- film of ScSe on SiGe (100): r²SCAN with HSE06 band edges (remark: this method failed its lab check) Schottky barrier Φ<sub>n</sub> 0.96 eV, Schottky barrier Φ<sub>p</sub> 0.07 eV
- film of Y<sub>3</sub>Si<sub>5</sub> on InGaAs<sub>2</sub> (110): r²SCAN with HSE06 band edges (remark: this method failed a lab check: a barrier's change between two contacts on one III–V crystal; this method failed a lab check: a barrier's change between two nitrides or other such compounds on Si or Ge) Schottky barrier Φ<sub>n</sub> 0.06 eV, Schottky barrier Φ<sub>p</sub> 0.45 eV
- film of CaSi<sub>2</sub> on 4H-SiC (000-1): r²SCAN with HSE06 band edges (remark: this method failed its lab check) Schottky barrier Φ<sub>n</sub> 2.90 eV, Schottky barrier Φ<sub>p</sub> 0.24 eV
- Cmce CoGe2(201) on R-3m Ba3As2O8(01-12): r²SCAN+rVV10 with HSE06 band edges (remark: this method failed a lab check: a barrier's change between two metals on one substrate) Schottky barrier Φ<sub>n</sub> 2.19 eV, Schottky barrier Φ<sub>p</sub> 4.08 eV
- film of IrO<sub>2</sub> on Ge (110): r²SCAN with HSE06 band edges (remark: this method failed its lab check) Schottky barrier Φ<sub>n</sub> 0.21 eV, Schottky barrier Φ<sub>p</sub> 0.45 eV
- Zn<sub>3</sub>Mo<sub>2</sub>O<sub>9</sub> (001) contacted by VN (100): r²SCAN+rVV10 with HSE06 band edges (remark: this method failed a lab check: a barrier's change between two metals on one substrate) Schottky barrier Φ<sub>n</sub> 1.24 eV, Schottky barrier Φ<sub>p</sub> 3.17 eV
- film of ScPd on GaN (0001): r²SCAN with HSE06 band edges (remark: this method failed its lab check) Schottky barrier Φ<sub>n</sub> 0.50 eV, Schottky barrier Φ<sub>p</sub> 2.65 eV
- C49-TiSi<sub>2</sub>/Si interface with C49-TiSi<sub>2</sub>(010) ∥ Si(001): r2SCAN meta-GGA (remark: an idealized interface; this method failed its lab check) n-type Schottky barrier Φ<sub>Bn</sub> 0.40 eV, SBH for holes 0.38 eV
- TiOs on 4H-SiC(000-1): r²SCAN with HSE06 band edges (remark: this method failed its lab check) Schottky barrier Φ<sub>n</sub> 1.58 eV, Schottky barrier Φ<sub>p</sub> 1.56 eV
- film of MoSi<sub>2</sub> on CdS (000-1): r²SCAN with HSE06 band edges (remark: this method failed a lab check: a barrier's change between two contacts on one III–V crystal; this method failed a lab check: a barrier's change between two nitrides or other such compounds on Si or Ge) Schottky barrier Φ<sub>n</sub> 0.00 eV, Schottky barrier Φ<sub>p</sub> 2.16 eV
- InSb (110) contacted by NbSi<sub>2</sub> (10-10): r²SCAN+rVV10 with HSE06 band edges (remark: this method failed a lab check: a barrier's change between two metals on one substrate) Schottky barrier Φ<sub>n</sub> -0.22 eV, Schottky barrier Φ<sub>p</sub> 0.31 eV
- Pm-3m HoMg(100) on I4/mmm BaO2(001): r²SCAN+rVV10 with HSE06 band edges (remark: this method failed a lab check: a barrier's change between two metals on one substrate; 4f levels left out) Schottky barrier Φ<sub>n</sub> -0.50 eV, Schottky barrier Φ<sub>p</sub> 4.36 eV